First-principles data

- MgO (Fm-3m), N on O's site next to Ti on Mg's site, charge +2, spin 1/2, about C2v symmetry, nucleus: Mg with 5 O at 2.03 to 2.17 Å and 1 N at 2.18 Å, 2.18 Å from the atom with the most spin, mean of 4 alike: PBEsol on HSE06 geometries ²⁵Mg quadrupolar coupling constant C_Q 2.29 MHz, local spin population from Voronoi analysis 0.009 electrons